Computed values

| Compound | Case | Method | Remark | Bulk modulus (Voigt–Reuss–Hill average) [GPa] | VRH shear modulus [GPa] |
|---|---|---|---|---|---|
| polar Pca2₁ phase of HfO2 with 12.5 cat.% Sc and 6.25 cat.% Mo | fully relaxed, single Hf26Sc4Mo2O64 SQS | DFT-LDA | not checked against measurements | 212 | 110 |